InGaZnO4 in the amorphous phase, O atom (bonded to 1 In and 3 Zn; 2.74 Å from the defect) at interstitial H (charge -1; as a hydroxyl; nearest metals Zn at 2.4 Å, Zn at 2.4 Å, Zn at 2.5 Å, In at 2.7 Å and Ga at 2.8 Å) / DFT (r2SCAN) (remark: not checked against measurements; a learned potential made the glass; metals trap two of the electrons, and in HSE06 such forms are almost never as stable as charge +1; includes a lasting rearrangement of the glass; without the cell's charged background, about 0.2 eV higher per unit of positive charge; with the core hole its sign may differ) / initial-state contribution to the O 1s binding energy shift from the average over O atoms in the defect-free film: 0.10 eV / defect-induced initial-state shift in the O 1s binding energy of the same atom: 0.42 eV